Calculated properties

PBEsol+DMFT run on orthorhombic Cr2B, (001) plane strained biaxially by +1.2% finished: largest long-lived d-shell local moment in the paramagnetic state = 0.217 μ_B, maximum short-time (τ = 0) d-shell moment = 1.928 μ_B, effective mass enhancement = 1.263
LDA run on Al3P2As in P3m1, trigonal, at 2 GPa finished: calculated Eg^dir = 2.374 eV